Task: estimate the LDA result for ordered Sn₀.₂₅Si₀.₇₅ in P4̄m2 (using the GeSi₃ cell parameters) (remark: doubtful).
Answer: density of states within about 0.2 eV of the Fermi energy 0.019 states/eV per atom

Q: What does PBEsol give for β-nickel monoaluminide (+3.6% uniaxial deformation along [001]) (remark: without LO-TO splitting)?
A: The highest phonon wavenumber at q = 0 (without LO–TO splitting) is 302 1/cm.

Task: estimate the HSE03 result for aluminum phosphate in P6₃mc.
Answer: calculated lowest direct bandgap 6.758 eV

Task: estimate the PET-MAD-S 1.6 (machine-learned potential) result for a sheet of CuAlTe2 (+1.5% uniaxial strain in its plane, at right angles to a shortest lattice vector).
Answer: energy difference ΔE with respect to the unstrained lattice 1.212 meV per atom and 2D uniaxial stress σ (positive in tension) 0.677 N/m

Task: estimate the PET-OMat-S (machine-learned potential) result for TaVC2 in P3m1.
Answer: cell volume per atom 12.6 A^3/atom

Q: What does PBEsol give for Cs₄PtNiH₄ in P4/mmm?
A: The D_calc is 5.377 g/cc, the mean nearest-neighbour distance is 2.191 angstrom, the unit cell dimension a is 4.329 angstrom, the lattice parameter c is 13.01 angstrom and the Cs-site bond distance averaged over the first neighbor shell is 3.232 angstrom.

Task: estimate the MACE-MPA-0 (machine-learned potential) result for LiCaMg₂ in P4/mmm (remark: without LO-TO splitting).
Answer: highest phonon wavenumber at q = 0 (without LO–TO splitting) 300 1/cm

Task: estimate the SevenNet-0 (machine-learned potential) result for Ca₂ZrSnO₆ in P4/mmm (remark: without LO-TO splitting).
Answer: highest phonon wavenumber at q = 0 (without LO–TO splitting) 796 1/cm

Task: estimate the r²SCAN result for Ti₂WVSi₄ in Pmmm.
Answer: formation energy per atom -0.31 eV per atom

Task: estimate the PBE0@PBE result for sinoite (disilicon dinitride oxide) (under biaxial strain of +1% in the (001) plane).
Answer: calculated lowest direct bandgap 7.002 eV

Q: What does PBEsol give for Li2SrNb2O7 in Cmcm (-1.5% uniaxial strain along [010]) (remark: doubtful)?
A: The m_h* (harmonic average over directions) is 2.628 mₑ.

Task: estimate the HSE06 result for a nanosheet of MoSeTe.
Answer: calculated band gap E_g 1.92 eV